Simulation summary

AMSET without the carriers' screening of phonons (r2SCAN's bands fitted to HSE06's, with spin-orbit coupling) gives γ-Ca₂SiO₄ a polar optical phonon (POP) fraction of intrinsic electron scattering at 900 K of 100 %, an AMSET peak σS² along the most favourable axis divided by σS² along the least favourable axis at equal n-type doping and 900 K of 1.5, a maximum n-type power factor along the best axis at 900 K (AMSET) of 2.1 μW/(cm K²), an AMSET n-type conductivity at 900 K for n = 10¹⁹ cm⁻³ of 6 S/cm and a μn from AMSET at 900 K and 10¹⁹ electrons/cm³ of 4 cm² V⁻¹ s⁻¹.
AMSET without the carriers' screening of phonons (r2SCAN's bands fitted to HSE06's, with spin-orbit coupling) predicts that Ba₂Bi₂O₅ (space group P2₁/c) has a polar optical phonon (POP) fraction of intrinsic electron scattering at 900 K of 98 %, an AMSET peak σS² along the most favourable axis divided by σS² along the least favourable axis at equal n-type doping and 900 K of 5.2, a maximum n-type power factor along the best axis at 900 K (AMSET) of 2.6 μW/(cm K²), an AMSET n-type conductivity at 900 K for n = 10¹⁹ cm⁻³ of 4 S/cm and a μn from AMSET at 900 K and 10¹⁹ electrons/cm³ of 2 cm² V⁻¹ s⁻¹.
AMSET without the carriers' screening of phonons (r2SCAN's bands fitted to HSE06's, with spin-orbit coupling) gives Cu₂ZnSiSe₃S (space group Cm) a polar optical phonon (POP) fraction of intrinsic electron scattering at 900 K of 92 %, an AMSET peak σS² along the most favourable axis divided by σS² along the least favourable axis at equal n-type doping and 900 K of 1.4, a maximum n-type power factor along the best axis at 900 K (AMSET) of 9.0 μW/(cm K²), an AMSET n-type conductivity at 900 K for n = 10¹⁹ cm⁻³ of 118 S/cm and a μn from AMSET at 900 K and 10¹⁹ electrons/cm³ of 74 cm² V⁻¹ s⁻¹.
AMSET without the carriers' screening of phonons (r2SCAN's bands fitted to HSE06's, with spin-orbit coupling) predicts that CuZn₂GaS₄ (space group I4̄2m) has a polar optical phonon (POP) fraction of intrinsic electron scattering at 900 K of 93 %, an AMSET peak σS² along the most favourable axis divided by σS² along the least favourable axis at equal n-type doping and 900 K of 1.0, a maximum n-type power factor along the best axis at 900 K (AMSET) of 5.4 μW/(cm K²), an AMSET n-type conductivity at 900 K for n = 10¹⁹ cm⁻³ of 76 S/cm and a μn from AMSET at 900 K and 10¹⁹ electrons/cm³ of 48 cm² V⁻¹ s⁻¹.
AMSET without the carriers' screening of phonons (r2SCAN's bands fitted to HSE06's, with spin-orbit coupling) gives In₄Se₃S (space group P6₃mc) a polar optical phonon (POP) fraction of intrinsic electron scattering at 900 K of 93 %, an AMSET peak σS² along the most favourable axis divided by σS² along the least favourable axis at equal n-type doping and 900 K of 1.8, a maximum n-type power factor along the best axis at 900 K (AMSET) of 5.1 μW/(cm K²), an AMSET n-type conductivity at 900 K for n = 10¹⁹ cm⁻³ of 93 S/cm and a μn from AMSET at 900 K and 10¹⁹ electrons/cm³ of 58 cm² V⁻¹ s⁻¹.
AMSET without the carriers' screening of phonons (r2SCAN's bands fitted to HSE06's, with spin-orbit coupling) predicts that GaS₂ (space group P1̄) (temperature: 900, bands: hse06, carriers: electrons, doping: 19) has a polar optical phonon (POP) fraction of intrinsic electron scattering at 900 K of 73 %, a polar optical phonon scattering rate of electrons in the pure crystal at 900 K of 344.2 per ps, an AMSET n-type conductivity at 900 K for n = 10¹⁹ cm⁻³ of 10 S/cm and an n-type Seebeck coefficient S (10¹⁹ cm⁻³, 900 K, AMSET) of -476 μV K⁻¹.
AMSET without the carriers' screening of phonons (r2SCAN's bands fitted to HSE06's, with spin-orbit coupling) gives Cu₂Cd₃(AsO₄)₄ (space group P1) a polar optical phonon (POP) fraction of intrinsic electron scattering at 900 K of 89 %, an AMSET peak σS² along the most favourable axis divided by σS² along the least favourable axis at equal n-type doping and 900 K of 80.4, a maximum n-type power factor along the best axis at 900 K (AMSET) of 0.6 μW/(cm K²), an AMSET n-type conductivity at 900 K for n = 10¹⁹ cm⁻³ of 0.00 S/cm and a μn from AMSET at 900 K and 10¹⁹ electrons/cm³ of 0.0 cm² V⁻¹ s⁻¹.
AMSET without the carriers' screening of phonons (r2SCAN's bands fitted to HSE06's, with spin-orbit coupling) gives SrLaO₂Br (space group Cmcm) a polar optical phonon (POP) fraction of intrinsic electron scattering at 900 K of 99 %, an AMSET peak σS² along the most favourable axis divided by σS² along the least favourable axis at equal n-type doping and 900 K of 129.0, a maximum n-type power factor along the best axis at 900 K (AMSET) of 3.1 μW/(cm K²), an AMSET n-type conductivity at 900 K for n = 10¹⁹ cm⁻³ of 4 S/cm and a μn from AMSET at 900 K and 10¹⁹ electrons/cm³ of 2 cm² V⁻¹ s⁻¹.